* monoclinic Ta5Cu [P2/m]: EAM (force field) mean atomic volume 17 Å3/atom
* LaMg2Zn2 [C2/m]: DFT (PBEsol) bulk resistivity at room temperature 35 μΩ-cm